{"compound": "ZrNiAl-type GdPdAl (10-10)", "method": "r²SCAN", "surface energy [J/m²]": 1.38}